Computed values

Crystal & Space group & Case & Theory & Remark & Result & experiment \\
\hline
Rh2 Si1(102) & Pnma, #62 & outer planes as cut: Si/Rh/Rh/Rh at depths of 0.0/0.2/0.7/1.1 Å, axes: 5.5 × 3.9 × 7.4 Å & RPBE//rev-vdW-DF2 & not checked against measurements & work function 4.65 eV & - \\
wurtzite gallium nitride & P6$_3$mc, #186 & complex of substitutional boron on the gallium site and a gallium monovacancy, charge -2, spin 1/2, about C1 symmetry, nucleus: B with 4 N at 1.60 to 1.66 Å, part of the defect, 1.6 Å from the atom with the most spin & HSE06 hybrid DFT & in a test radical the isotropic part was over 25% off the all-electron value & isotropic ¹¹B hyperfine coupling a -22.9 MHz; axial ¹¹B hyperfine coupling b (A∥ = a + 2b) 2.89 MHz & - \\
tetragonal (P42/nmc) Hf0.5Zr0.5O2 with Ca on 6.25% of the cation sites and compensating vacancies on 3.12% of the O sites & - & clamped to the polar phase's (111) plane at -2% biaxial strain, in its own lowest orientation, one quasi-random Hf15Zr15Ca2O62 cell & r2SCAN+rVV10 & the tetragonal cell is distorted, and is tetragonal only on average & volume per cation site 33.25 Å³; mean in-plane stress (positive if tensile) -4.0 GPa & - \\
3C-SiC (F-43m) with Al on 1.56% of the C sites (7.6×10²⁰ cm⁻³) & - & periodic array of neutral dopants, at the undoped r2SCAN lattice, no spin-orbit coupling & LAK on r2SCAN geometries & not checked against measurements & calculated mean energy of the second-lowest minority-spin impurity band in the gap (above the valence band edge) 1.51 eV; calculated bottom of the second-lowest minority-spin impurity band in the gap (above the valence band edge) 1.39 eV; calculated top of the second-lowest minority-spin impurity band in the gap (above the valence band edge) 1.65 eV; filling of the second-lowest minority-spin impurity band in the gap 52 %; share on Al of the second-lowest minority-spin impurity band in the gap 20 %; share on Al's neighbors of the second-lowest minority-spin impurity band in the gap 31 % & - \\
SiHF adsorbed on Si-terminated t-WSi$_2$(112) & - & - & rev-vdW-DF2 & the surface itself rearranges & net Bader charge on the adsorbate 0.08 e; work function change on adsorption (one adsorbate per 1.24 nm²) 0.17 eV; highest harmonic wavenumber of the adsorbate 2119 cm-1 & - \\
aqueous binding of C$_4$H$_5$NO$_4$²⁻ to [Ni(H$_2$O)$_6$]²⁺ yielding [Ni(C$_4$H$_5$NO$_4$)(H$_2$O)$_3$] + 3 H$_2$O & - & ligand, in any protonation state: iminodiacetate & r2SCAN-D4/SMD//B3LYP-D4 with no outer waters & the same calculation in ωB97M-V/SMD missed its lab check; the method's mean absolute error on like measurements is 8.8 log units & log10 of the binding constant at 25 °C 23.3 & - \\
reaction AlH2(hfac)* → AlH2* + hfac* on Al-terminated θ-CuAl2(001) & - & hfac: hexafluoroacetylacetonate & r2SCAN+rVV10//rev-vdW-DF2 & this method puts whole depositions too far uphill; the surface itself rearranges & reaction energy (each species adsorbed separately) 0.03 eV & - \\
gaseous AlCl2(OCH2CF3) & - & name: dichloro(2,2,2-trifluoroethoxo)aluminium & ωB97M-V//ωB97X-D3(BJ) & - & O 2p share of the orbital emptied by vertical ionization 51 %; Cl 3p share of the orbital emptied by vertical ionization 36 %; H 1s share of the orbital emptied by vertical ionization 7 %; root-mean-square radius of the orbital emptied by vertical ionization 2.1 Å & - \\
zinc-blende CuCl & F-43m & - & rev-vdW-DF2 & not checked against measurements; has imaginary modes & formation energy -0.50 eV per atom & formation enthalpy = -134.7 kJ/mol (zincblende, 298 K) \\
one Mn atom on free-standing monolayer 1H-WSe2 with two neighbouring Se vacancies in the upper face & - & - & RPBE on r2SCAN+rVV10 geometries & the same calculation in r2SCAN+rVV10 missed its lab check & binding energy (at its deepest site, against the free atom, positive if bound) 2.76 eV; energy relative to the free atom (at the transition state for passing through) 0.21 eV; energy relative to an adatom on the pristine sheet (at its deepest site) -2.85 eV; energy relative to an adatom on the pristine sheet (at the transition state for passing through) 0.12 eV & - \\
fluorine-on-oxygen substitutional defect in amorphous indium-gallium-zinc oxide (In:Ga:Zn molar ratio of 2:1:1) & - & at an O site originally bonded to Ga at 1.86 Å, Ga at 1.90 Å, In at 2.05 Å, Fermi level at the conduction band minimum, against ½F2 and ½O2 & r2SCAN meta-GGA & a learned potential made the glass; not checked against measurements; one site in one model; includes a lasting rearrangement of the glass & formation energy (charge -1) -0.34 eV & - \\
a regular O atom near the interface of amorphous HfO2 on amorphous In3GaZn2O8 & - & 1.6 Å into the amorphous In3GaZn2O8 from interface 2, total charge +1, reaction: O-H → H on another O, sought towards the channel's middle & r2SCAN meta-GGA & one path at one site in one model; the end is hardly a minimum; the reactants have a lower arrangement; the products have a lower arrangement; not checked against measurements & reaction energy (final less initial state) 0.32 eV & - \\
bare amorphous InGaZnO4 & - & C atom (bonded to 2 H, C and Al; C-C 1.54 Å, C-Al 1.95 Å) of intact adsorbed AlEt3, coverage 0.86 per nm² & r2SCAN on r2SCAN+rVV10 geometries & one small patch, and a learned potential made the glass; at best metastable, as a reacted form is lower & Bader charge of C (ground state) -0.71 e; Bader charge of C (with the core hole, counting its charge) -1.35 e; adsorbate's gain of Bader electrons with the core hole (which overstates the charge transfer) 0.11 & - \\
bare cubic TaN(100), distorted & - & surface Ta atom (bonded to 5 N, and to O of the adsorbate; 0.5 Å below the adsorbate-free surface's top heavy atom; one of 2 alike) beside intact adsorbed O2, coverage 0.65 per nm² & PBEsol ΔSCF on r2SCAN+rVV10 geometries & its lab check passed, but had no case like this; the thin slab distorts; the surface is metastable, as it has a lower form; the slab is probably too thin, so it may be 0.4 eV off; its calibration, in a metal, may not carry over; at best metastable, as a reacted form is lower & core-level Ta 4f7/2 binding energy (from the Fermi level, calibrated to one measured line) 23.71 eV & - \\
α-alumina & R-3c, #167 & substitutional molybdenum on the aluminum site, in its lowest form at each charge & DD-r2SCAN & the supercell may bias an open shell's anisotropy; not checked against measurements & slope of the formation energy with tensile biaxial strain in the (001) plane (charge -1, Fermi level at the valence band top) -435 meV/%; slope of the formation energy with tensile strain under uniaxial stress along [100] (charge -1, Fermi level at the valence band top) -153 meV/% & - \\
gas-phase dissociation MgCl(OSiMe3)⁺ → Mg(OSiMe3)⁺ (rearranged) + Cl & - & - & ωB97M-V//ωB97X-D3(BJ) & not checked against measurements & dissociation energy at 0 K 2.84 eV & - \\
encounter complex for gas-phase conversion of MoOCl$_3$ and AlH(CH$_3$)$_2$ into MoH(O)Cl$_2$ and Al(CH$_3$)$_2$Cl by ligand exchange & - & doublet & ωB97X-D3(BJ) & - & entropy at 298 K and 1 bar relative to the separated reactants -193.9 J/(mol K); Mo-Al distance (additional bond between the two reactants) 2.77 Å; Mo-Al Mayer bond order (additional bond between the two reactants) 0.22; O-Al distance (additional bond between the two reactants) 1.93 Å; O-Al Mayer bond order (additional bond between the two reactants) 0.53; total Hirshfeld charge on the first reactant's atoms -0.07 e & - \\
an isolated pair of neutral Co and Lu atoms & - & lowest electronic state found, relative to the separate atoms & scalar-relativistic PBE0 & not checked against measurements & interaction energy (0.3 Å apart) 10467.6 eV; interaction energy (0.35 Å apart) 6927.6 eV; interaction energy (0.4 Å apart) 4664.6 eV; interaction energy (0.45 Å apart) 3227.0 eV; interaction energy (0.5 Å apart) 2296.4 eV; interaction energy (0.6 Å apart) 1227.5 eV & - \\
CH3CH(CH3)NH2 adsorbed on Si-terminated CoSi2(111) & - & - & rev-vdW-DF2 & - & shortest bond from adsorbate N to surface Si 1.97 Å; C-C bond length within the adsorbate 1.52 Å; C-N bond length within the adsorbate 1.52 Å & - \\
amorphous In-Ga-Zn oxide (In:Ga:Zn = 1:2:1) & - & In atom (bonded to 5 O; 3.45 Å from the defect) at interstitial H (charge -1; as H on metal; nearest metals Zn at 1.7 Å, Ga at 1.9 Å, Zn at 2.6 Å, Ga at 2.9 Å and In at 3.0 Å) & r2SCAN meta-GGA & not checked against measurements; a learned potential made the glass; usually not the lowest form at this charge; includes a lasting rearrangement of the glass; without the cell's charged background, about 0.2 eV higher per unit of positive charge; with the core hole its sign may differ & initial-state In 1s binding-energy shift (relative to its element's mean in the defect-free film) -0.01 eV; initial-state In 1s binding-energy shift (relative to the same atom without the defect) -0.11 eV & - \\
AlSb & F-43m & vacancy on Al's site, charge -3 & r2SCAN meta-GGA & a lower structure may have been missed; this charge state may not be the stable one & distance from the vacant site to Sb (the 4 nearest Sb) 2.38 Å & - \\
thermal ALD of Ni2Si on Ni-terminated δ-Ni2Si(100) (axes b < a < c) from Ni(iPr-dad)2, then SiHCl3, then H2 & - & doses: 10 Pa for 2 s then 100 Pa for 10 s then 100 Pa for 10 s, with 5 s purges, iPr-dad: 1,4-diisopropyl-1,4-diazabutadiene & a mean-field microkinetic model on optB88-vdW//rev-vdW-DF2 (worse than guessing on published processes) & this model missed its lab check; growth from the precursor alone may be false; the model has no sink for the precursor's carbon, so any that stays limits growth; some by-products' volatility is assumed; no growth of Ni2Si, with solid Si3N4 favoured; that may be false, as this functional puts deposition too far uphill; not yet steady & net Ni growth per cycle (100 °C) 0.00 atoms/nm²; net Si growth per cycle (100 °C) 0.00 atoms/nm² & - \\
CF$_4$/Si(100)-(2×1)-H (one H bonded to each dimer atom) & - & coverage 0.85 per nm², intact & HSE06-D3//r2SCAN+rVV10 & not checked against measurements & adsorption energy (negative if bound) -0.14 eV & - \\
gaseous aluminium trifluoride (AlF3) & - & Al atom (bonded to 3 F), isolated molecule & r2SCAN+rVV10 & - & bond length Al-F 1.63 Å & - \\